First-principles data

We ran r²SCAN on a KPt3Ga4(102) slab (space group P4/mmm) and found that its surface energy is 0.71 J/m². We ran r²SCAN on a Zr4MoGe3(101) slab (space group I4/mcm) and found that its surface energy is 1.92 J/m². We ran r2SCAN+D4 on a W12Te2Se11S11(10-10) slab (space group P31m) and found that its surface energy is 1.81 J/m². We ran r²SCAN on a Mg3SbN(310) slab (space group Pm-3m) and found that its surface energy is 1.09 J/m². When the (311) surface of MgIr2S4 (space group Fd-3m) is calculated with r²SCAN, the surface energy is 1.23 J/m². We ran r2SCAN+rVV10 on a diammonium squarate(021) slab (space group C2/m) and found that its surface energy is 0.28 J/m². We ran r²SCAN on a 3R-indium(II) selenide(01-18) slab (remark: perhaps lowered by a distortion) and found that its surface energy is 0.41 J/m². When the (102) surface of Te2O5 (space group P21) is calculated with r²SCAN, the surface energy is 0.75 J/m². We ran r²SCAN on an ordered K1.75Na0.25Sn2O3(02-21) slab (space group R3) and found that its surface energy is 0.55 J/m². We ran r²SCAN on the (111) surface of Ta3O2 (space group P4/mmm) (remark: perhaps lowered by a distortion) and found that its surface energy is 1.81 J/m². We ran r2SCAN+rVV10 on a TlAcS2(0001) slab (space group R-3m) and found that its surface energy is 0.27 J/m². When a ZrCu4Cd(211) slab (space group F-43m) is calculated with r²SCAN, the surface energy is 1.83 J/m².